DFT results

Formula; Method; Magnitude of the longitudinal piezoelectric coefficient d_33 along c [pC/N]
half-Heusler ZrPdPb; r²SCAN, for one domain at 0 K; 0.0